Computed values

Calculations on HfSnO$_4$ (space group P2/c) with hybrid DFT (HSE06) yield a computed smallest direct gap of 5.25 eV and a computed band gap including spin-orbit coupling of 5.21 eV. With DFT (r2SCAN), we obtain for the (211) surface plane of A15 Ti$_3$Ir a work function φ of 3.75 eV. Calculations on InAlO$_3$ (space group R$\bar{3}$) with DFT (r2SCAN) yield a modulus of rigidity (G) of 98 GPa and an E of 254 GPa. Calculations on the (311) surface plane of C15 Laves phase BaPd$_2$ (space group Fd$\bar{3}$m) with DFT (r2SCAN) yield a surface energy of 0.91 J/m².